* tungsten(VI) oxide (P-421m), neutral native O interstitial, cell size N_atoms = 32: LDA net spin moment of the cell 1.999 μB
* 9R-zinc sulphide, Ga substituting for Zn (site 2 of 3), doped with 8.33% gallium: LDA (remark: doubtful) net spin moment of the cell 0.001 μB, largest spin moment on one atom 0.000 μB
* Si2N2O (Cmc21), P substituting for O, 25% P: r²SCAN net spin moment of the cell 1 μB, largest spin moment on one atom 0.307 μB
* Al7PAs6 (R3m), neutral Al-on-As antisite (site 4 of 6), 56-atom cell: GGA-PBE (remark: doubtful) net spin moment of the cell 0.500 μB, largest spin moment on one atom 0.062 μB
* Li2ZrMoO6 (R3), neutral Mo-on-Zr antisite, 40-atom cell: GGA-PBEsol net spin moment of the cell 1.976 μB, largest spin moment on one atom 0.576 μB
* SnGe2N4 (Imma), neutral Ge-site vacancy (6-fold site), cell size N_atoms = 28: LDA net spin moment of the cell 0.000 μB, largest spin moment on one atom 0.000 μB
* GeSi3 (R3m), neutral Si vacancy (next to 1 Ge and 3 Si), 28-atom cell: LDA (remark: doubtful: the moment doesn't fit the electron count, so bands are partly filled on this k-mesh) net spin moment of the cell 0.665 μB, largest spin moment on one atom 0.044 μB
* Ga2Te2S (Cc), neutral Ga-site vacancy (next to 2 S and 2 Te), cell size N_atoms = 40: LDA (remark: doubtful: the moment doesn't fit the electron count, so bands are partly filled on this k-mesh) net spin moment of the cell 0.600 μB, largest spin moment on one atom 0.202 μB
* wurtzite GaN (P63mc), W substituting for Ga, under +0.75% of biaxial strain in the (0001) plane, 1 in 18: r²SCAN (remark: doubtful: the moment doesn't fit the electron count, so bands are partly filled on this k-mesh) net spin moment of the cell 2.037 μB, largest spin moment on one atom 0.800 μB
* HfGeZrTiO8 (Pm), N substituting for O (next to 1 Hf and 2 Ti), doped with 12.5% nitrogen: PBEsol+U net spin moment of the cell 1 μB, largest spin moment on one atom 0.780 μB
* wurtzite AlN (P63mc), C substituting for N, under -0.5% of biaxial strain in the (0001) plane, 25% C: GGA-PBEsol (remark: doubtful) net spin moment of the cell 0.210 μB, largest spin moment on one atom 0.099 μB
* ordered Si2.5Ge0.5N4 (Pm), neutral N-site vacancy (site 2 of 8), cell size N_atoms = 28: r²SCAN net spin moment of the cell 1 μB, largest spin moment on one atom 0.227 μB